Calculated properties

crystal & system & theory & remark & transition-state energy relative to the isolated neutral dangling bond and gas-phase H₂S [eV] \\
\hline
a Si dangling bond (backed by two O and one Si) near the interface of SiO2 on Si0.75Ge0.25(110) strained to Si & 1.4 Å into the amorphous SiO2 from interface 1, total charge 0, reaction: Si• + H2S → Si-SH + H & LC-ωPBE & one path at one site in one model; the bonds that change differ from those named; the released atom ends up bonded, not free; an end point may not be fully relaxed; more than one step, with one saddle converged; not checked against measurements & 1.10 \\